Computed values

Q: What does PBE0-D3(BJ)//ωB97X-D3(BJ) give for the gas-phase dissociative electron attachment e⁻ + Ru(O)H → RuO⁻ + H (remark: not checked against measurements)?
A: The thermochemical threshold energy at 0 K is 1.50 eV.

Q: What does B2GP-PLYP-D3(BJ)//ωB97X-D3(BJ) give for the gas-phase dissociative electron attachment e⁻ + SiMeCl3 → SiMeCl2 + Cl⁻ (remark: not checked against measurements)?
A: The thermochemical threshold energy at 0 K is 1.22 eV.

Q: What does ωB97M-V//ωB97X-D3(BJ) give for the gas-phase ion-pair formation e⁻ + SnMe3(iPr) → SnMe3⁻ + iPr⁺ + e⁻ (remark: not checked against measurements)?
A: The thermochemical threshold energy at 0 K is 8.33 eV.

Task: estimate the r2SCAN-D4//ωB97X-D3(BJ) result for the gas-phase dissociative ionization e⁻ + B(vinyl)2 → B(vinyl) + C2H3⁺ + 2 e⁻ (remark: not checked against measurements).
Answer: thermochemical threshold energy at 0 K 13.25 eV

Task: estimate the B2GP-PLYP-D3(BJ)//ωB97X-D3(BJ) result for the gas-phase dissociative ionization e⁻ + CCl3I → CCl2I + Cl⁺ + 2 e⁻ (remark: this method's mean absolute error is over its lab check's limit).
Answer: thermochemical threshold energy at 0 K 15.68 eV

Task: estimate the PBE0-D3(BJ)//ωB97X-D3(BJ) result for the dissociative (e,2e) ionization of gas-phase HfF3(NH2) to NH2⁺ and neutral HfF3 (remark: not checked against measurements).
Answer: thermochemical threshold energy at 0 K 15.60 eV

Q: What does B2GP-PLYP-D3(BJ)//ωB97X-D3(BJ) give for the gas-phase dissociative ionization e⁻ + iPrOH → CH3CH(CH2)OH + H⁺ + 2 e⁻ (parent molecule: isopropanol) (remark: this method's mean absolute error is over its lab check's limit)?
A: The thermochemical threshold energy at 0 K is 17.82 eV.

Task: estimate the B2GP-PLYP-D3(BJ)//ωB97X-D3(BJ) result for the gas-phase ion-pair formation e⁻ + Ru(acac)(cod) → Ru(cod)⁺ + acac⁻ + e⁻ (acac: acetylacetonato, cod: 1,5-cyclooctadiene) (remark: not checked against measurements).
Answer: thermochemical threshold energy at 0 K 7.71 eV

Task: estimate the B2GP-PLYP-D3(BJ)//ωB97X-D3(BJ) result for the gas-phase dissociative electron attachment e⁻ + AlMe(PH3) → Al(PH3) + CH3⁻ (remark: not checked against measurements).
Answer: thermochemical threshold energy at 0 K 2.84 eV

Q: What does CCSD(T)//ωB97X-D3(BJ) give for the gas-phase ion-pair formation e⁻ + GaH(NMe2) → GaH⁺ + NMe2⁻ + e⁻ (remark: not checked against measurements)?
A: The thermochemical threshold energy at 0 K is 9.67 eV.

Q: What does PBE0-D3(BJ)//ωB97X-D3(BJ) give for the gas-phase ion-pair formation e⁻ + Cu(hfac) → Cu⁺ + hfac⁻ + e⁻ (hfac: hexafluoroacetylacetonato) (remark: not checked against measurements)?
A: The thermochemical threshold energy at 0 K is 7.61 eV.

Task: estimate the CCSD(T)//ωB97X-D3(BJ) result for electron-impact dissociative attachment of SnFBr2 gas forming SnBr2 and F⁻ (remark: not checked against measurements).
Answer: thermochemical threshold energy at 0 K -0.37 eV